Q: What does DFT-PBEsol give for Mo$_\text{V}$ in B2 V2 Zr1 (I4/mmm, No. 139) (1/10 substitution)?
A: The density of electronic states g(E) within roughly 0.4 eV on either side of the Fermi level is 0.472 states/eV per atom.

Q: What does DFT (r2SCAN) give for Ag substituting for Y (8-fold site) in Y5Si3 (P63/mcm) (1 in 30)?
A: The density of electronic states g(E) within roughly 0.4 eV on either side of the Fermi level is 0.550 states/eV per atom.

Task: estimate the DFT-PBEsol result for Ag3 Cu4 (Fmmm, No. 69) (remark: doubtful).
Answer: density of electronic states g(E) within roughly 0.4 eV on either side of the Fermi level 0.306 states/eV per atom

Q: What does DFT (r2SCAN) give for O6 Pt2 Sr1 (P$\bar{3}$1m, No. 162)?
A: The density of electronic states g(E) within roughly 0.4 eV on either side of the Fermi level is 0.762 states/eV per atom.

Task: estimate the mTASK result for Ag2 Au1 Ca4 In1 (R$\bar{3}$m, No. 166).
Answer: density of electronic states g(E) within roughly 0.4 eV on either side of the Fermi level 0.398 states/eV per atom

Q: What does vdW-DF3-opt2 give for B$_\text{C}$ (site 1 of 2) in β-Nb$_2$C (P$\bar{3}$1m, No. 162) (4.17% B-doped)?
A: The density of electronic states g(E) within roughly 0.4 eV on either side of the Fermi level is 0.519 states/eV per atom.

Task: estimate the DFT-PBEsol result for neutral Cu$_\text{i}$ in C5 Nb1 Si3 W1 (P3m1, No. 156) (40-site supercell) (remark: doubtful: the cells may differ in a second way, such as a distortion that only some of them made, so their differences needn't come from the stated change).
Answer: density of electronic states g(E) within roughly 0.4 eV on either side of the Fermi level 0.230 states/eV per atom

Task: estimate the r2SCAN+D3(BJ) result for N$_\text{S}$ (site 5 of 8) in Mo1 S8 V3 (P1, No. 1) (1/16 substitution).
Answer: density of electronic states g(E) within roughly 0.4 eV on either side of the Fermi level 0.304 states/eV per atom, spin polarisation in the vicinity of the Fermi level -2.35 %, net magnetic moment of the simulation cell (spin only) 4.377 μB and maximum spin magnetic moment on a single atom 0.970 μB

Q: What does DFT (r2SCAN) give for neutral V$_\text{Ag}$ in Ag4 Bi1 Sn1 (F$\bar{4}$3m, No. 216) (24-site supercell)?
A: The density of electronic states g(E) within roughly 0.4 eV on either side of the Fermi level is 0.350 states/eV per atom.

Q: What does HSE03 give for In1 Mg2 Pt1 Sr1 (I4mm, No. 107)?
A: The density of electronic states g(E) within roughly 0.4 eV on either side of the Fermi level is 0.474 states/eV per atom.

Q: What does DFT (LDA) give for NbWIrO9 (P3)?
A: The density of electronic states g(E) within roughly 0.4 eV on either side of the Fermi level is 0.374 states/eV per atom.

Q: What does vdW-DF-C09 give for Hf substituting for Ti (14-fold site) in Ti2Sn (P63/mmc) (1 in 24)?
A: The density of electronic states g(E) within roughly 0.4 eV on either side of the Fermi level is 0.911 states/eV per atom.

Task: estimate the DFT-PBEsol result for Al substituting for Si in LaIrSiN (P4/nmm) (1 in 8).
Answer: density of electronic states g(E) within roughly 0.4 eV on either side of the Fermi level 0.351 states/eV per atom

Q: What does hybrid DFT (HSE06) give for Cu$_\text{Ca}$ in Ca6 Mo1 O8 (I4/mmm, No. 139) (1/12 substitution)?
A: The density of electronic states g(E) within roughly 0.4 eV on either side of the Fermi level is 0.011 states/eV per atom, the net magnetic moment of the simulation cell (spin only) is 3 μB and the maximum spin magnetic moment on a single atom is 1.254 μB.

Q: What does r2SCAN+D3(BJ) give for neutral V$_\text{Y}$ (next to 3 S and 3 Se) in S3 Se2 Y6 (P$\bar{1}$, No. 2) (33-site supercell)?
A: The density of electronic states g(E) within roughly 0.4 eV on either side of the Fermi level is 0.565 states/eV per atom.

Q: What does N12 give for neutral V$_\text{Ir}$ (site 2 of 3) in Cu1 Ga3 Ir4 La2 (P$\bar{4}$m2, No. 115) (30-site supercell)?
A: The density of electronic states g(E) within roughly 0.4 eV on either side of the Fermi level is 0.498 states/eV per atom.

Q: What does MS0 give for Rh3Co4Ti (Pmm2)?
A: The density of electronic states g(E) within roughly 0.4 eV on either side of the Fermi level is 0.888 states/eV per atom, the spin polarisation in the vicinity of the Fermi level is -13.57 % and the maximum spin magnetic moment on a single atom is 1.888 μB.

Q: What does DFT (r2SCAN) give for Pt$_\text{Pd}$ (next to 10 Pd and 2 Te) in Pd7 Te1 (Fm$\bar{3}$m, No. 225) (3.57% Pt-doped)?
A: The density of electronic states g(E) within roughly 0.4 eV on either side of the Fermi level is 1.198 states/eV per atom.

Q: What does DFT (LDA) give for ordered AlAs$_{0.25}$P$_{0.75}$ (Pm$\bar{3}$m, No. 221) (remark: doubtful)?
A: The density of electronic states g(E) within roughly 0.4 eV on either side of the Fermi level is 0.359 states/eV per atom.

Q: What does DFT (r2SCAN) give for neutral V$_\text{Cu}$ (3-fold site) in Cu8 O7 (I$\bar{4}$m2, No. 119) (30-site supercell)?
A: The density of electronic states g(E) within roughly 0.4 eV on either side of the Fermi level is 0.280 states/eV per atom and the maximum spin magnetic moment on a single atom is 0.643 μB.

Task: estimate the DFT (r2SCAN) result for Cl substituting for S (next to 3 Hf) in HfTaS2Se2 (P3m1) (1 in 8).
Answer: density of electronic states g(E) within roughly 0.4 eV on either side of the Fermi level 0.408 states/eV per atom

Task: estimate the DFT (r2SCAN) result for a neutral N interstitial in Mg4Ga2N (I41/amd) (28-atom cell).
Answer: density of electronic states g(E) within roughly 0.4 eV on either side of the Fermi level 0.185 states/eV per atom

Q: What does DFT (r2SCAN) give for Al2 Co2 Cu1 (R$\bar{3}$m, No. 166)?
A: The density of electronic states g(E) within roughly 0.4 eV on either side of the Fermi level is 0.582 states/eV per atom, the spin polarisation in the vicinity of the Fermi level is -39.60 % and the maximum spin magnetic moment on a single atom is 1.605 μB.

Q: What does MS1 give for neutral V$_\text{F}$ in a sheet of C1 F2 Ti2 (45-site supercell)?
A: The density of electronic states g(E) within roughly 0.4 eV on either side of the Fermi level is 0.342 states/eV per atom.